DFT (r2SCAN) gives LaZnIn2 (Cmcm, no. 63) an In 5s orbital occupancy per atom of 1.2, an indium 5s band centre (filled states only, Fermi level at zero) of -5.98 eV, an In 5p orbital occupancy per atom of 2.4 and an indium 5p band centre (filled states only, Fermi level at zero) of -2.78 eV. DFT (r2SCAN) predicts that Pt12Zn3Ga (P4/mmm) has a Pt 5d orbital occupancy per atom of 9.0, a platinum 5d band centre (filled states only, Fermi level at zero) of -3.37 eV, a Zn 3d orbital occupancy per atom of 10, a zinc 3d band centre (filled states only, Fermi level at zero) of -7.08 eV, a Ga 4s orbital occupancy per atom of 1.3 and a gallium 4s band centre (filled states only, Fermi level at zero) of -6.85 eV.